First-principles data

1. tetragonal La$_{2}$Ir$_{4}$CuSn$_{3}$ (P$\bar{4}$m2, No. 115): DFT (r2SCAN) N_5d(E$_{F}$) of La in states/(eV·La atom) 0.55, N_4f(E$_{F}$) of La in states/(eV·La atom) 0.094, N_5d(E$_{F}$) of Ir in states/(eV·Ir atom) 0.46, N_3d(E$_{F}$) of Cu in states/(eV·Cu atom) 0.16, N_5s(E$_{F}$) of Sn in states/(eV·Sn atom) 0.068, N_5p(E$_{F}$) of Sn in states/(eV·Sn atom) 0.35
2. orthorhombic Na$_{3}$O(OH) (Ima2, No. 46): DFT (r2SCAN) energy above the convex hull 60 meV/atom, cohesion energy 3.21 eV/atom, mass per unit volume 2.04 g/cm^3